Calculated properties

- Au₃PdPt₂ [P3̄m1, trigonal]: PBEsol DOS within ~0.4 eV of EF 0.706 states/eV per atom, GH 48.36 GPa, Young's modulus E in the Hill approximation 135.0 GPa, C11 319.2 GPa, C12 177.7 GPa, C13 164.7 GPa
- Al₃C₄Si₂Zr₃ [P3̄m1, trigonal]: LDA DOS within ~0.4 eV of EF 0.296 states/eV per atom